Task: estimate the HSE06 on r2SCAN geometries result for the F-43m InSb host with tin incorporated at 3.12% of the antimony lattice positions (4.5×10²⁰ cm⁻³) (periodic dopant array, charge state q = 0, cell fixed to the undoped r2SCAN+rVV10 lattice, no SOC) (remark: this method missed its lab check).
Answer: increase in the optical gap ΔE$_g$,opt 0.355 eV, hole optical effective mass 0.365 m₀ and bare free-carrier plasmon energy 1.30 eV

Task: estimate the rev-vdW-DF2 result for H$_2$(ads) → 2 H(ads) on the Ru(0001) surface with a preadsorbed hfac coverage of 1.9 nm⁻² (1.59 nm² cell, hfac: hexafluoroacetylacetonate) (remark: this method missed its lab check on clean surfaces' barriers).
Answer: activation energy (E$_a$) relative to the adsorbed reactant state 0.09 eV, reverse activation energy relative to the separately adsorbed products 0.91 eV and apparent activation energy relative to the gas-phase reactant -0.49 eV